Simulation summary

## wurtzite GaN, Li(i)–Zn(Ga) pair, charge 0, atom: Li with 5 N at 1.93 to 2.50 Å, 1 Zn at 2.24 Å and 5 Ga at 2.32 to 2.50 Å, part of the defect
r2SCAN results
QTAIM atomic charge of Li in the ground state: 0.81 e

## hexagonal La2O3 in P-3m1, No. 164, Sn(La), overall spin moment 1 μB when the defect charge is -2, 0 μB when it is -3
HISS results
remark: one charge is never the lowest (negative U); the same atoms are lower as another defect; this method missed its lab check
(-2/-3) charge transition level above the VBM: 4.82 eV
(-2/-3) charge transition level below the CBM: 1.07 eV

## (EtCp)Ir(CHD)/N2H4 thermal ALD process for Ir on Ir(211), doses: 10 Pa for 2 s then 100 Pa for 10 s, with 5 s purges, chd: 1,3-cyclohexadiene
a mean-field microkinetic model on r²SCAN+rVV10//rev-vdW-DF2 (worse than guessing on published processes) results
remark: this model missed its lab check; every site acts as a step edge in the model; the precursor already loosens a ligand as it lands; the model has no sink for the precursor's carbon, so any that stays limits growth; no growth of Ir; that may be false, as this functional puts deposition too far uphill
net number of Ir atoms deposited per unit area per cycle at 400 °C: 0.12 atoms/nm²

## diamond (C), Li(C), charge +1, spin 1, about C3v symmetry, nucleus: C with 4 C at 1.54 to 1.55 Å, 2.36 Å from the atom with the most spin, mean of 3 alike
DD-PBE0 on HSE06 geometries results
remark: may be spin-contaminated
¹³C Fermi contact term a: 13.4 MHz
anisotropic ¹³C HFC A_aniso (A∥ = A_iso + 2A_aniso): 2.83 MHz
site spin magnetisation (Voronoi-cell integration): 0.040 electrons

## amorphous ZrF4, ligand transfer F* + SiCl2(CH3)2 → Cl* + SiFCl(CH3)2, which hands Cl to a top Zr atom (originally bonded to 6 F), 1.39 nm² cell
r²SCAN+rVV10 results
remark: one site of one small amorphous model
ZPE(TS) − ZPE(adsorbed state): -0.01 eV
ΔZPE of the transition state relative to the separated reactants: 0.03 eV
zero-point vibrational energy correction to the adsorption energy before reaction: 0.04 eV
ΔZPE of reaction (separated reactants → separated products): 0.01 eV

## (2×2) reconstruction of clean GaAs(111)A, reaction H2O(g) → OH* + H* (dissociative adsorption; OH goes to the Ga atom and H to the As atom) at two bonded surface atoms (bare Ga and bare As), 1.66 nm² surface cell
HSE06-D3(BJ)//r²SCAN+rVV10 results
remark: r2SCAN+rVV10 missed its lab check on barriers
transition-state energy relative to the adsorbed state: 1.36 eV
TS energy vs. separated reactants: 0.89 eV
activation energy of the reverse reaction: 1.03 eV

## Cu diffusion along the coincidence interface of Rh(111) with O-terminated α-quartz SiO2(0001), 13:4 surface unit cells, twist angle 13.9°, in-plane strain in SiO2 of -1.5% and -1.5%
PBEsol results
remark: the same calculation in r2SCAN missed its lab check; an idealized interface
vacancy-mediated migration barrier of substitutional Cu on Rh sites along [-101], as an Cu–vacancy pair: 2.44 eV
vacancy-mediated migration barrier of substitutional Cu on Rh sites along [1-21], as an Cu–vacancy pair: 2.44 eV
migration activation energy Em of interstitial(cy) Cu parallel to [-101]: 1.24 eV
migration activation energy Em of interstitial(cy) Cu parallel to [1-21]: 1.24 eV

## O substitution for N at the (10-12) TB in WC-type TaN, N substitutional site, 0.2 Å off the boundary plane, 1 solute/0.69 nm²
r2SCAN results
remark: not checked against measurements
impurity segregation energy with respect to a substitutional lattice site in bulk TaN (negative if bound): -1.20 eV

## OH adsorbed on hydroxylated monoclinic ZrO2(-111), with 2.3 terminal OH, 2.3 bridging OH and 2.3 H2O per nm², molecular adsorption, coverage 0.75 nm⁻²
ωB97M-V//r²SCAN+rVV10 results
remark: not checked against measurements
adsorption energy (negative if bound): -1.04 eV

## 2×1-reconstructed (100) face of silicon with one hydrogen atom chemisorbed on every dimer atom, band of the twist of CH2 bonded to C and N (mixed with the rock of CH3 bonded to C; wag of CH2 bonded to C and N; 6 modes per cell) at the reacting site after the step Si-H* + Hf(NEt2)4 → Si-Hf(NEt2)3* + HNEt2, cell area 1.2 nm²
rev-vdW-DF2 results
remark: the product may have lower forms
harmonic vibrational frequency (intensity-weighted average): 1276 cm^-1

## rocksalt MgO, Na(Mg)–Li(Mg) pair, charge 0, spin 1, about C2v symmetry, nucleus: Mg with 6 O at 2.03 to 2.13 Å, 2.03 Å from the atom with the most spin, mean of 2 alike
PBEsol on HSE06 geometries results
remark: HSE06, which gave the structure, may spread the hole too far; the isotropic part lacks core polarization
²⁵Mg isotropic hyperfine coupling constant: 1.22 MHz
axial component b of the ²⁵Mg hyperfine tensor (A∥ = A_iso + 2b): -0.11 MHz

## 2H-AlN, V(Al)–Si(Al) pair, total spin moment of 2 μB in the +2 charge state and 3 μB in the +1 charge state, with a metastable structure in the +2 charge state
r2SCAN results
remark: may be a broken-symmetry spin state; the spin is unsure; the pair isn't bound at some charges; one charge would lose its carrier to a band; such energies were too low in their lab check
vertical PL energy, conduction band electron captured by the defect at q = +2: 4.76 eV
E_opt (vertical), hole photoionization to the valence band from charge +2: 0.15 eV

## a free-standing (001) film of 6 cation layers cut from monoclinic (P21/c) ZrO2, 2×1 cell, bare, doped with 2 Y for Zr and 1 O vacancy per 54 Å² cell, dopants in the second cation layer
r²SCAN on r²SCAN+rVV10 geometries results
remark: not checked against measurements; includes a lasting rearrangement of the host
dopant formation energy with bixbyite Y2O3 as source and monoclinic ZrO2 as sink: -0.048 eV per Y
change in vacuum-level offset upon doping (face nearer the dopants minus far face): -0.57 eV

## wurtzite-structure Zn0.67Mg0.33O with 4.17% of its cation sites occupied by Be, relaxed lattice parameters and positions (zero stress), one Zn30Mg16Be2O48 SQS, no configurational averaging
r2SCAN results
remark: not checked against measurements
thickness-mode electromechanical coupling coefficient kt²: 11.4 %

## splitting of CH3CHCH2N(CH3)CH3* into CH3CHCH2* and N(CH3)2* on the Ni2Al3(10-11) surface with aluminum as the outermost layer
rev-vdW-DF2 results
C-N separation at the saddle point for the dissociating bond: 2.38 Å
rigid-slab imaginary frequency at the first-order saddle point, given as a positive number: 183 cm^-1
net QTAIM charge on the adsorbate in the transition state: -0.97 e
E_ZPE(TS) − E_ZPE(IS): -0.16 eV

## amorphous In-Zn oxide (In:Zn = 1:5), O atom (bonded to 5 Zn at 2.02 to 2.16 Å), defect-free, quenched sample 5
r2SCAN results
remark: such values missed their lab check; a learned potential made the glass
¹⁷O C_Q: 2.28 MHz
quadrupolar asymmetry parameter ηQ: 0.54

## amorphous Ga2O3 (a-Ga2O3), O atom (bonded to 3 Ga at 1.80 to 2.06 Å), pristine, quenched model 7
r2SCAN results
remark: such values missed their lab check; a learned potential made the glass
¹⁷O C_Q: 5.31 MHz
quadrupolar asymmetry parameter ηQ: 0.15

## interstitial H near the interface between nitrided SiO2 and the (11-20) face of 4H-SiC, host a-SiO2, depth from interface 2: 4.9 Å, bonded neighbors: 1 O at q = +1, 1 Si at q = -1
HSE06 results
remark: one site in one model; a metastable level; this method missed its lab check
ε(+1/0) − E_VBM, 4H-SiC: 2.70 eV
+1/0 transition level below the CBM of 4H-SiC: 0.43 eV
defect level (+1/0) above EV of a-SiO2: 5.27 eV
E_CBM(a-SiO2) − ε(+1/0): 2.20 eV

## a regular O atom (as a self-trapping site) near the interface of amorphous HfO2 on amorphous InGaZn4O7, 2.3 Å into the amorphous InGaZn4O7 from interface 1, at a site bonded to 1 Ga + 1 In + 1 Zn, Fermi level at the VBM of amorphous InGaZn4O7
r2SCAN results
remark: one site in one model; not checked against measurements
formation energy from the neutral site as built, charge 0: 0.00 eV

## cubic CoSi in P2_13, No. 198, B20 structure, shear on the (001) plane in the [110] direction, all other stress components relaxed to zero
r2SCAN results
shear-induced dilatation at 21% shear strain: 2.3 %
shear-induced dilatation at 24.5% shear strain: 3.0 %

## gaseous HfCpH3, name: (cyclopentadienyl)trihydridohafnium
G0W0@ωB97X-D3(BJ)//ωB97X-D3(BJ) results
remark: not checked against measurements
ionisation energy of occupied level 7, counted from the highest, degenerate levels grouped: 18.2 eV
ionisation energy of occupied level 8, counted from the highest, degenerate levels grouped: 18.7 eV
ionisation energy of occupied level 9, counted from the highest, degenerate levels grouped: 23.2 eV
ionisation energy of occupied level 10, counted from the highest, degenerate levels grouped: 27.7 eV

## antimony substituting for silicon at the (211) twin boundary in C11b WSi2, Si substitutional site, 3.4 Å off the boundary plane, 1 solute/0.85 nm²
r2SCAN results
remark: not checked against measurements
impurity segregation energy with respect to a substitutional lattice site in bulk WSi2 (negative if bound): 0.08 eV

## reaction Rh(EtCp)(cod)* → Rh(cyclo[CH2CH2CHCHCH2CHCHCH])(EtCp)* + H* on Rh(111) precovered with 10.2 H per nm², 1.57 nm² cell, cod: 1,5-cyclooctadiene
RPBE//rev-vdW-DF2 results
remark: the reactant is unbound in this method, so this means little
activation energy from the adsorbed reactant: 0.79 eV

## single H adatom on bare α-quartz SiO2(0001), closed by siloxane bridges
rev-vdW-DF2 results
remark: the same calculation in r2SCAN+rVV10 missed its lab check on barriers; the search for paths was incomplete
surface migration energy by the hopping mechanism, easiest direction: 0.005 eV